Calculated properties

r²SCAN+rVV10 run on cubic CSe2 (space group Pa-3, #205), at p = 2 GPa finished: calculated band gap = 2.40 eV
optB88-vdW run on cubic CrMo3 (space group Fm-3m, #225), at p = 5 GPa finished: calculated band gap = 0.00 eV